First-principles data

Pb$_2$CuWO$_6$ in Fm-3m / CHGNet 0.3.0 (machine-learned potential) (remark: without LO-TO splitting) / highest Γ-point phonon frequency: 826 cm⁻¹
HfCrN in P4/nmm, +2% uniaxial strain along [001], other dimensions held / PBEsol+DMFT / largest lasting magnetic moment of any d shell in the paramagnetic regime: 0.365 μB / largest instantaneous d-shell magnetic moment: 2.031 μB / ratio of the quasiparticle effective mass to the band mass: 1.399
TiAg in P4/mmm / hybrid DFT (HSE06) / elastic modulus C$_{44}$: 65.50 GPa
Ac$_2$HfN$_2$S$_2$ in I4/mmm, +3% uniaxial strain parallel to [001] / DFT (r2SCAN) / volume per atom: 21 Å^3/atom
CaSnTe2 in P4/mmm / DFT-PBEsol (remark: doubtful: the gap is so narrow that the bands may be inverted) / directional harmonic mean hole mass ⟨1/m$_h$*⟩⁻¹: 0.038 m₀
Ba$_2$MnNiAs$_2$N in P1, magnetic configuration: parallel / DFT-PBEsol / lattice constant a: 4.054 angstrom / lattice parameter b: 6.046 angstrom / cell parameter along the c axis: 6.682 angstrom / density: 6.442 g/cc / mean distance to the closest neighbouring atom: 2.240 angstrom
BiTaO4 in Pnna / hybrid DFT (HSE06) / calculated bandgap: 4.4 eV; vs lab value: BiTaO4 (phase not stated): band gap = 2.6 eV
HfCr$_2$C$_2$ in R-3m, at the lattice parameters of HfW$_2$C$_2$ / DFT-PBEsol / electronic density of states near the Fermi level (within about 0.2 eV): 0.915 states/eV per atom / spin polarization ratio near the Fermi energy: 44.15 % / max. atomic spin moment m$_s$: 1.240 μB